Calculated properties

According to SG4, Sn_V (site 1 of 3) in rhombohedral Hf1 N7 V3 Zr3 [#160] (x_Sn = 16.7%) has a density of states within about 0.4 eV of the Fermi level of 0.471 states/eV per atom. At the r2SCAN+rVV10 level, F substituting for O in NiPtO3 [R-3] (1 in 24) (remark: not the ground state) shows a largest spin moment on one atom of 1.647 μB. At the PET-MAD-S 1.6 (machine-learned potential) level, Al_Cu^× (10-fold site) in monoclinic Al2 Cu9 Y3 [#12] (28 atoms per supercell, pure elements as reference) shows a formation energy of -0.6 eV. According to LDA, Cd4MgZnS6 [P1] has an electron effective mass of 0.14 m_e. According to r²SCAN, tetragonal In1 Mg4 Pd3 [#123] has a density of states within about 0.4 eV of the Fermi level of 0.324 states/eV per atom. At the r2SCAN+rVV10 level, Pb_Sb in tetragonal Ni9 Sb1 Zn2 [#123] (1 out of 4) shows a substitution energy of 1.3 eV. According to r²SCAN, rhombohedral Bi1 P1 Sc2 [#166] has a formation energy of -1.2 eV/atom. According to HSE06, the (010) surface plane of orthorhombic Fe1 Ni4 Pt3 [#71] (t_film = 9.4 Å) (remark: doubtful: it includes the strain energy of another functional's geometry) has a surface energy of 1.9 J/m2. According to PBEsol, the (10-11) surface plane of hexagonal hafnium diboride (t_film = 19.2 Å) has a surface energy of 3.3 J/m2. At the PBEsol level, hexagonal Ni5 Si1 [#189] shows an elastic constant C33 of 409.5 GPa, an elastic constant C44 of 61.24 GPa, a Poisson's ratio (Hill average) of 0.352, a longitudinal speed of sound in a polycrystal of 6.329 km/s, a transverse speed of sound in a polycrystal of 3.022 km/s and an elastic Debye temperature of 464.4 K. According to PBEsol+SOC, tetragonal Cu1 Sb2 Tb1 [#129] has a magnetic moment of 1.4 μB/atom. According to SCAN+rVV10, Sc_Zn^× in hexagonal Pt2 Sc1 Zn3 [#191] (calculated in a cell of 36 atoms) has a density of states within about 0.4 eV of the Fermi level of 0.445 states/eV per atom.